DFT results

Formula; System; Functional; Remark; Energy change on moving the solute from its most stable bulk Mo site to the most stable segregation site (negative if bound) [eV]
Cl at the Σ11 (332)[1-10] symmetric tilt grain boundary in bcc Mo; 1.07 solute atoms per nm²; DFT-PBEsol; the same calculation in r2SCAN missed its lab check; -1.56